Simulation summary

Task: estimate the PET-OMat-S (machine-learned potential) result for chromium gold arsenide (CrAu5As) [#123] (remark: not the ground state; without LO-TO splitting).
Answer: ω_max(Γ) 167 1/cm